DFT results

1. 4H-carborundum, vanadium dopant on a silicon site complexed with a fluorine dopant on a carbon site, 4H polytype, charge +2, spin 1, on the hexagonal site of C and the quasi-cubic site of Si, about C1 symmetry, nucleus: F with 1 Si at 1.86 Å and 1 V at 2.06 Å, part of the defect, 2.06 Å from the atom with the most spin: r²SCAN on HSE06 geometries net spin on the atom (in its Voronoi cell) 0.053 electrons